Simulation summary

Task: estimate the r²SCAN with HSE06 band edges result for substitutional oxygen (OC) in C (carbon) (space group Fd-3m, no. 227) (in the growth that favours it most, with chemical potentials relative to the elements of -2.1 eV for O and 0.12 eV for C) (remark: a lower state may be missing; not checked against measurements).
Answer: defect formation energy of the 0 charge state for E_F at the valence band edge 7.23 eV and formation energy for E_F in the middle of the band gap 7.23 eV

Task: estimate the r²SCAN + transition-state theory with r²SCAN vibrations result for the Al vacancy on the Al/Sc-terminated (211) surface of L1_2 Al3Sc (ideal cut, lowest-energy termination) (remark: this method missed its lab check on pure metals' adatoms; a lower path may exist; uses lower magnetic states in which it wasn't relaxed).
Answer: log₁₀(D_⊥ / cm² s⁻¹) of the defect at 300 °C, perpendicular to [01-1] -21.0, decimal logarithm of the thickness-weighted surface mass diffusivity δD in cm³/s at 100 °C, across [01-1], in the stoichiometric crystal -50.2, decimal logarithm of the thickness-weighted surface mass diffusivity δD in cm³/s at 300 °C, across [01-1], in the stoichiometric crystal -35.5 and decimal logarithm of the thickness-weighted surface mass diffusivity δD in cm³/s at 400 °C, across [01-1], in the stoichiometric crystal -31.4

Task: estimate the r²SCAN+rVV10 result for atomic O adsorbed on GaAs(100)-(2×2), ending in As dimers with one H each (coverage 0.78 per nm²) (remark: at best metastable, as a reacted form is lower in r2SCAN+rVV10; a bond of the surface opens).
Answer: sum of the net atomic Bader charges over the adsorbate -1.24 e, ΔE_vac on adsorption 0.02 eV and absolute net spin population of the adsorbate from Hirshfeld analysis 0.00 μB

Task: estimate the ωB97M-V//ωB97X-D3(BJ) result for the gas-phase dissociation HNsBu2 → CH3CH2CH(CH3)NH + CH3CHCH2CH3 (parent molecule: di-sec-butylamine) (remark: not checked against measurements).
Answer: bond dissociation energy at 0 K 3.43 eV

Q: What does ωB97M-V/SMD//B3LYP-D4 give for the F⁻-assisted aqueous reaction Si(OH)3-N(SiH3)2 + H2O (Si–N cleavage, silicon nitride cluster model) (3 further explicit waters, etchant at 1 mol/L, an alternative to the lowest path found, associative path) (remark: this method missed its lab check; ωB97M-V's Si-N barriers are far below those from measured etch rates)?
A: The maximum Gibbs energy rise from the reactants or any minimum to a later transition state at 25 °C is 103.4 kJ/mol.

Q: What does PBE0-D3(BJ)//ωB97X-D3(BJ) give for the reactant complex of the gas-phase abstraction ZnCl2 + SiCl3 → ZnCl + SiCl4 (doublet) (remark: not checked against measurements)?
A: The enthalpy change from the free reactants at 298 K is -21.6 kJ/mol.

Task: estimate the PBEsol result for a single silver atom on the (111) face of aluminum (remark: the same calculation in r2SCAN+rVV10 missed its lab check on barriers).
Answer: lowest hopping diffusion barrier 0.067 eV

Q: What does PBEsol give for molybdenum substituting for copper (MoCu) in theta-copper dialuminide (space group I4/mcm, no. 140) (remark: not checked against measurements)?
A: The hydrostatic strain-induced shift in formation energy at ΔV/V = -1.5% is 93 meV, the hydrostatic strain-induced shift in formation energy at ΔV/V = +1.5% is -88 meV, the formation energy relative to the unstrained crystal at -2% biaxial strain in the (001) plane is 188 meV, the formation energy relative to the unstrained crystal at +2% biaxial strain in the (001) plane is -188 meV, the ΔE_f at -1% strain under uniaxial stress along [100] is 28 meV and the ΔE_f at +1% strain under uniaxial stress along [100] is -31 meV.

Task: estimate the rev-vdW-DF2//r²SCAN+rVV10 result for the reaction Al* + F* + HI(g) → AlI* + HF(g) at a top Al atom (originally bonded to 4 F and 2 O) on amorphous AlOF (in a rebuilt form of the surface, 1.39 nm² cell) (remark: not checked against measurements; one site of one small amorphous model).
Answer: reaction energy ΔE for taking up the ligand 0.36 eV

Q: What does LAK ΔSCF on r²SCAN geometries give for a Ga atom (with a share of the trapped electrons; neighbours O at 1.91, 1.93, 2.06 and 2.23 Å; nearest metal In at 2.68 Å; 1.56 Å from the defect) at an O vacancy (charge 0; the missing O was bonded to 1 In and 2 Ga; nearest metals Ga at 1.6 Å, In at 1.7 Å, Ga at 2.4 Å, Zn at 2.6 Å and In at 3.4 Å) in amorphous multicomponent oxide with In, Ga and Zn cations in a mole ratio of 3:1:1 (remark: not checked against measurements; a learned potential made the glass)?
A: The XPS chemical shift ΔE_b of the Ga 2p level relative to its mean in the defect-free film is -0.01 eV.

Task: estimate the r²SCAN ΔSCF on r²SCAN+rVV10 geometries result for a C atom (bonded to H, 2 C and Ru; one of 5 alike) of intact adsorbed RuCpEt(CO)2 on amorphous Al2O3 bearing 7.2 OH groups per square nanometer (coverage 0.90 per nm²) (remark: its lab check passed, but had no case like this; one small patch, and a learned potential made the glass; the surface is metastable, as it has a lower form).
Answer: E_B(C 1s) (adsorbate-free surface E_vac = 0, calibrated to one experimental line) 290.30 eV

Q: What does binary-encounter-Bethe (BEB) theory on Hartree-Fock orbitals with an ωB97M-V threshold give for gaseous TaCl3 (name: tantalum trichloride) (remark: not checked against measurements; Hartree-Fock's electronic state may differ from DFT's; a ground state's spin is unsure; spin-contaminated)?
A: The maximum total EI cross section is 13.6 Å² and the electron energy E_max at peak ionization cross section is 70 eV.

Task: estimate the r2SCAN result for a Ga atom (with a share of the trapped electrons; neighbours O at 1.83, 1.87 and 1.89 Å; nearest metal In at 2.62 Å; 4.23 Å from the defect) at interstitial H (charge -1; as a hydroxyl; nearest metals In at 2.8 Å, In at 2.8 Å, In at 2.9 Å, In at 3.0 Å and In at 3.1 Å) in amorphous multicomponent oxide with In, Ga and Zn cations in a mole ratio of 2:1:1 (remark: not checked against measurements; a learned potential made the glass; it may ionize in a larger cell; metals trap two of the electrons, and in HSE06 such forms are almost never as stable as charge +1; includes a lasting rearrangement of the glass; without the cell's charged background, about 0.2 eV higher per unit of positive charge; with the core hole its sign may differ).
Answer: ΔE_B(Ga 1s, initial state) with respect to the pristine-film Ga average -0.17 eV and Ga 1s binding energy shift in the initial-state approximation, relative to the same atom without the defect 0.13 eV

Q: What does ωB97M-V//ωB97X-D3(BJ) give for the gas-phase ion-pair formation e⁻ + MoO2(NMe2) → MoO(NMe2)⁺ + O⁻ + e⁻ (remark: not checked against measurements; unsure, as CCSD(T) disagrees)?
A: The minimum energy thermochemically required for the reaction at 0 K is 12.15 eV.

Task: estimate the vdW-DF2 result for TiCl4 on clean β-Mo2N(001) (coverage 0.69 per nm², intact) (remark: the surface is metastable, as it has a lower form).
Answer: shortest Ti-Mo bond length between adsorbate and surface 2.93 Å

Task: estimate the rev-vdW-DF2 result for Ru in place of one N atom in the top plane of the TiN(100) surface (Ru relaxes off the site).
Answer: height of the ruthenium atom over the uppermost atoms of the pristine surface 1.03 Å, off-center displacement of Ru 1.03 Å, nearest Ru–Ti separation 2.48 Å, Bader charge on Ru -1.19 e and Δr_max (host atoms) 0.10 Å